DFT results

- In7NP3As3 in Imm2, No. 44: sX-LDA theoretical energy separation between the highest filled and lowest empty states 0.131 eV
- iron cobalt silicide (FeCoSi), (010)-oriented film, ~7 Å thick, outermost Co replaced by Rh: HSE06 theoretical band gap 0.00 eV
- Co2PtNi3Al6, (100) film, about 12 Å thick ({102} on the underlying tetragonal axes), with Ir for the outermost Co: PBEsol average nearest-neighbour interatomic distance 2.462 Å, vertical distance between the top and bottom atoms 10.74 Å, nearest-neighbour distance from a substitution site to the rest of the slab 2.471 Å
- iron aluminum silicide (Fe5Al4Si) in P4/mmm, No. 123, (110) surface, 4.0 Å thick: vdW-DF2 (remark: doubtful: it includes the strain energy of another functional's geometry) surface energy 1.38 J/m²
- Ruddlesden-Popper Ba2ZrO4, Ca_Zr defect, 1 of 5 replaced: r²SCAN net magnetic moment of the simulation cell (spin only) 2 Bohr magnetons, largest local spin magnetic moment μ_spin 0.386 Bohr magnetons
- rhodium nickel boride (Rh3NiB2) in C2/m, No. 12, (100) surface, 10.9 Å thick: N12 E_vac − EF 4.49 eV
- chalcopyrite AgGaSe2 in I-42d, No. 122, Fe_Ga defect, 25% Fe-doped: MN12-SX theoretical maximum gap around the Fermi energy 1.372 eV, theoretical energy separation between the highest filled and lowest empty states 1.372 eV, net magnetic moment of the simulation cell (spin only) 5 Bohr magnetons, largest local spin magnetic moment μ_spin 3.803 Bohr magnetons; vs lab value: undoped AgGaSe2 (I-42d): band gap 1.83 eV
- intermetallic AuCu5Ga2 in I4/mmm, No. 139, Cu_Ga (q = 0) defect, supercell of 32 atoms: r²SCAN average DOS within approximately ±0.4 eV of the Fermi level 0.292 states/eV per atom